DFT results

r2SCAN+SOC predicts that Ti3MoAl4 (No. 5) has a density of states within about 0.2 eV of the Fermi level of 0.794 states/eV per atom. mBEEF predicts that CaYS2 (No. 194) has a density of states within about 0.2 eV of the Fermi level of 0.361 states/eV per atom. PBEsol gives MnRh2Al3 (P4/mmm) (on the lattice of MnCo2Al3) a density of states within about 0.2 eV of the Fermi level of 0.462 states/eV per atom, a spin polarisation near the Fermi level of -65.80 % and a largest spin moment on one atom of 1.494 μB. AM05 gives Nb2Co (No. 140) a density of states within about 0.2 eV of the Fermi level of 0.897 states/eV per atom. r2SCAN predicts that AlBAsSb (No. 160) (under 2 GPa) has a density of states within about 0.2 eV of the Fermi level of 0.281 states/eV per atom and a mean Fermi velocity of 10.29 10⁵ m/s. PBEsol gives InGaSn2 (No. 123) a density of states within about 0.2 eV of the Fermi level of 0.455 states/eV per atom, a mean Fermi velocity of 12.03 10⁵ m/s, a Drude plasma energy (mean over directions) of 9.838 eV, a Drude plasma energy (in the basal plane) of 9.997 eV, a Drude plasma energy (along c) of 9.513 eV and a resistivity times mean free path, ρλ (mean over directions) of 7.339 10⁻¹⁶ Ω m². LDA predicts that Sc2S (P-3m1) (on the lattice of Sc2Se) has a density of states within about 0.2 eV of the Fermi level of 1.194 states/eV per atom and a mean Fermi velocity of 2.015 10⁵ m/s. r2SCAN+rVV10 predicts that Hf3Si (No. 139) has a density of states within about 0.2 eV of the Fermi level of 0.590 states/eV per atom and a mean Fermi velocity of 4.053 10⁵ m/s. r2SCAN+SOC gives CaMgAu2 (P4/mmm) (+3.6% shear strain between [100] and [001]) a density of states within about 0.2 eV of the Fermi level of 0.353 states/eV per atom, a mean Fermi velocity of 8.771 10⁵ m/s, an energy relative to the unstrained cell of 2.620 meV/atom and a shear stress of 1.155 GPa. TASK gives ScAuIn (No. 216) a density of states within about 0.2 eV of the Fermi level of 0.927 states/eV per atom and a mean Fermi velocity of 3.314 10⁵ m/s. SCAN gives In3GaP3Bi (No. 25) a density of states within about 0.2 eV of the Fermi level of 0.036 states/eV per atom. HSE06 gives Zn3Al (Cmmm) (remark: doubtful: it relaxed to a cell whose proportions differ from the given one's by over 8%) a density of states within about 0.2 eV of the Fermi level of 0.262 states/eV per atom and a mean Fermi velocity of 14.19 10⁵ m/s.